{"formula": "B3 BeSe", "case": "+3% [110]/[001] shear strain", "xc": "GGA-PBEsol", "mean distance to the nearest neighbour [Å]": 2.207, "shortest distance from Be to its first shell of neighbours [Å]": 2.207, "longest distance from Be to its first shell of neighbours [Å]": 2.240}
{"formula": "NaLiAl2O4", "sg": "C2/m", "case": "+3.6% shear strain between [001] and [010]", "xc": "GGA-PBEsol", "mean distance to the nearest neighbour [Å]": 1.974, "shortest distance from Al to its first shell of neighbours [Å]": 1.885, "longest distance from Al to its first shell of neighbours [Å]": 1.986}
{"formula": "Nb2TiCN2", "sg": "I4mm", "case": "[001] axis strained by +1.6%, remaining dimensions unchanged", "xc": "GGA-PBE", "mean distance to the nearest neighbour [Å]": 2.162, "shortest distance from Nb to its first shell of neighbours [Å]": 2.195, "longest distance from Nb to its first shell of neighbours [Å]": 2.301}
{"formula": "Ti2CSn MAX phase", "sg": "P63/mmc", "case": "+0.75% shear strain between [11-20] and [1-100]", "xc": "r²SCAN", "mean distance to the nearest neighbour [Å]": 2.341, "shortest distance from Ti to its first shell of neighbours [Å]": 2.138, "longest distance from Ti to its first shell of neighbours [Å]": 2.147}
{"formula": "InHgB2C2", "sg": "P-3m1", "case": "on the lattice of LiHgB2C2", "xc": "rVV10", "mean distance to the nearest neighbour [Å]": 1.995, "mean distance from the In site to its 12 nearest neighbours [Å]": 2.806}
{"formula": "V3Ti3Al2C4", "sg": "P3m1", "case": "+2.25% shear strain between [0001] and [1-100]", "xc": "GGA-PBE", "mean distance to the nearest neighbour [Å]": 2.171, "shortest distance from Al to its first shell of neighbours [Å]": 2.719, "longest distance from Al to its first shell of neighbours [Å]": 3.008}
{"formula": "Mo3TiSe4Te4", "sg": "Pm", "case": "under biaxial strain of +2.4% in the (001) plane, other dimensions fixed", "xc": "rev-vdW-DF2", "mean distance to the nearest neighbour [Å]": 2.628, "shortest distance from Ti to its first shell of neighbours [Å]": 2.533, "longest distance from Ti to its first shell of neighbours [Å]": 2.823}
{"formula": "zirconium tantalum niobium nitride (ZrTaNb2N4)", "sg": "P3m1", "case": "under biaxial strain of +2.4% in the (0001) plane, other dimensions fixed", "xc": "r²SCAN", "mean distance to the nearest neighbour [Å]": 2.242, "shortest distance from N to its first shell of neighbours [Å]": 2.213, "longest distance from N to its first shell of neighbours [Å]": 2.316}